Computed values

DFT (r2SCAN) gives a neutral oxygen monovacancy (V_O) in clinopyroxene zinc metasilicate in C2/c, no. 15 (Wyckoff position 8f (0.12, 0.26, 0.13), in the O-rich limit) a formation energy before relaxation of 5.91 eV and a change in total magnetic moment of 0.0 μB.
r2SCAN+rVV10 on a learned potential's paths predicts that Se migration by the interstitial mechanism in gamma-In2Se3 in P61 (path: the easiest) has a migration barrier E_m of 0.33 eV.
DFT (r2SCAN) gives the (101) surface of Ba3GaO5 in I4/mcm (ending in half a plane of O over Ba) an isotropic surface stress f (tensile positive) of -0.5 N/m.
hybrid DFT (HSE06) gives a random solid solution of Bi0.5Sb1.5Se3 in Pnma, no. 62 a calculated bandgap of 1.45 eV.
DFT (r2SCAN) predicts that an electron trapped by its own lattice distortion in 2-manganese tetraphosphide (remark: no self-trapped carrier was found) has a trapping energy E_trap of 0.00 eV.
r2SCAN with HSE06 band edges gives a sulfur monovacancy (V_S) in La4Si2O7S3 in I4_1/amd, no. 141 (4a site at (0, 0.75, 0.12)) (remark: further charges may be stable) a no-phonon line energy for hole trapping by the defect in charge state +1 of 2.50 eV, a relaxation energy for hole capture in charge state +1 of 0.72 eV, a mean phonon energy E_ph for capture of a hole by the +1 charge state of 42 meV, a lower bound on the electron–phonon coupling strength (Huang–Rhys S) for hole capture at defect charge +1 of 17.1, a classical barrier for nonradiative hole capture in charge state +1 of 1.11 eV and an emission peak energy for radiative hole capture in charge state +1 of 1.78 eV.
r2SCAN+U gives a random solid solution of BiAl0.625Fe0.375O3 in R3c, no. 161 an average magnitude of the local Fe spin moment (atomic spheres) of 3.91 μB.
hybrid DFT (HSE06) predicts that a (110) slab of tolovkite (IrSbS) in P2_13, no. 198 (top layer S, then Ir, from the bulk band edges) has an ionization potential of 5.74 eV.
hybrid DFT (HSE06) gives F on O's site in YBi(PO4)2 in I-4m2 (site 8i at 0.17 0 0.66) (remark: further charges may be stable) an E(+/−) - E_VBM of 4.16 eV and an E_CBM - E(+/−) of 2.08 eV.
r2SCAN+rVV10 with HSE06 band edges predicts that antisite tellurium on the cadmium sublattice (Te_Cd) in ordered Cd0.875Zn0.125Te in F-43m, no. 216 (4a site at (0, 0, 0)) (remark: further charges may be stable) has a number of unpaired electrons (q = +2) of 0.00, a number of unpaired electrons (q = +1) of 1 and a number of unpaired electrons (q = 0) of 0.00.
r2SCAN with HSE06 band edges gives N on O's site in MgSn2O5 in Cmcm (site 8f at 0 0.31 0.06) a luminescence band width at room temperature for capture of a hole by the defect with charge -1 of 0.62 eV.
DFT (r2SCAN) predicts that the (010) surface of Y3Co in Pnma (ending in Y over YCo) has a γ_surf of 1.00 J/m2.
DFT (r2SCAN) predicts that a neutral Zn vacancy in SrNi4Zn8 in I4/mmm (site 8i at 0.34 0 0, Zn-rich) has a formation energy before relaxation of 1.22 eV and a change in total magnetic moment of 0.0 μB.
RPA+ on HSE06's orbitals gives Na migration by the interstitial mechanism in In2O3 (bixbyite, charge +1) (remark: this method missed its lab check) an E_m (3D) of 1.20 eV.
DFT (r2SCAN) gives SrGa4O7 in C2/c, no. 15 a d_NN(Ga–O) of 1.80 Å and a d_NN(Sr–O) of 2.49 Å.
DFT (r2SCAN) predicts that a (100) slab of CrSnO4 in Cmmm, no. 65 (top layer O, then CrSnO2) has a workfunction of 7.58 eV.
r2SCAN+U gives a (31-1) slab of Ni2Mn3O8 in C2/m, no. 12 (top layer O, then MnO2) an occupied surface-state level above the bulk VBM of 0.34 eV, an empty surface state depth below E_C of 0.29 eV and an isotropic surface stress f (tensile positive) of 0.7 N/m.
DFT (r2SCAN) gives a neutral scandium monovacancy (V_Sc) in NdScSi in I4/mmm, no. 139 (μ_Sc at the Sc-rich limit) a defect formation enthalpy ΔH_f of 1.58 eV.
DFT (r2SCAN) predicts that In migration by the vacancy mechanism in GaN (wurtzite, on Ga's site, paired with a vacancy of Ga, charge -3) (remark: this method missed its lab check) has an E_mig (within the (0 0 1) plane) of 2.13 eV.
r2SCAN with HSE06 band edges gives Li on Ca's site in SrCa4O5 in C2/m (site 4i at 0.4 0 0.6) an emission linewidth at room temperature for electron capture by the 0 charge state of 0.61 eV.
r2SCAN+rVV10 predicts that C10H6CdN12 in I4_1/amd, no. 141 has an energy of exfoliation of 19.4 meV/Å², a layer exfoliation energy (ΔE_exf) of 28 meV atom⁻¹, a depth of the monolayer valence band maximum below the vacuum level of 5.86 eV and a 1L electron affinity of 2.06 eV.
hybrid DFT (HSE06) gives a (101) slab of ordered CdSn0.5Ge0.5P2 in I-4, no. 82 (top layer a half-occupied layer of P, then Cd, from the bulk band edges) an E_vac − E_CBM of 4.25 eV.
DFT (r2SCAN) predicts that the (001) surface of BaMgZn2Al in I-4m2 (ending in half a plane of Ba over Zn) has a workfunction of 1.82 eV.
DFT (r2SCAN) gives a (103) slab of Bi2FeO6 in P4_2/mnm, no. 136 (top layer O, then 2 O, Bi2Fe, 2 O, O and O) a γ_surf of 0.59 J/m2.